A Co atom occupying a Ru lattice site (next to 4 Al and 4 Ti) in Ti2Ru3IrAl2 intermetallic (space group P4/mmm, no. 123) (1 in 12) was studied in r2SCAN+rVV10, where its density of states within about 0.4 eV of the Fermi energy equals 0.264 states/eV per atom.